DFT results

Q: What does DFT-r2SCAN give for triclinic GaIn₃S₂Te₄ (No. 1)?
A: The mean electronic dielectric constant ε∞ is 7.165 and the directionally averaged long-wavelength refractive index is 2.677.

Q: What does DFT-PBEsol give for Sr4Ir4AlGaSi2 (I4mm)?
A: The polycrystalline longitudinal sound velocity is 3.656 km/s, the polycrystalline shear wave velocity is 2.253 km/s and the Debye temperature from elastic constants is 261.5 K.